Computed values

compound	theory	remark	valence band discontinuity ΔEv (positive if higher in the film) [eV]	conduction band discontinuity ΔEc (positive if higher in the film) [eV]
tetragonal AgInSe2(110)/cubic InAs(110) junction	r²SCAN+rVV10 with HSE06 band edges	not checked against measurements	-0.46	0.13